First-principles data

The band of the torsion of OH bonded to Si (one mode per cell) at the reacting site before the step O-Mo(NMe2)3* → O-MoH(NMe2)2* + MeN=CH2 (earlier: Mo(NMe2)4 binds at O-H and loses NMe2 as HNMe2) on α-cristobalite SiO2(101) with 4.9 single silanols per nm² (1.6 nm² cell) was studied in rev-vdW-DF2 (remark: such values missed their lab check in r2SCAN+rVV10), where its harmonic vibrational frequency equals 855 cm⁻¹.